the intermediate in the aqueous cleavage of the Ga-O bond of Ga(OH)2(H2O)-OGa(OH)2(H2O) (a cluster model of Ga2O3) by NH3, 3 further explicit waters, etchant at 1 mol/L, a path on which the metal first binds the new group; at this point: with the bond whole and a new group other than water on the metal by B3LYP-D4/C-PCM -> ∠(new bond, bond to LG) 89 °
the first intermediate in the aqueous cleavage of the Ti-O bond of Ti(OH)3-OTi(OH)3 (a cluster model of TiO2) by HF2⁻ with NH4⁺, 3 further explicit waters, etchant at 1 mol/L, its parts already together, a path on which the metal first binds the new group; at this point: with the bond whole and a new group other than water on the metal by B3LYP-D4/C-PCM -> ∠(new bond, bond to LG) 102 °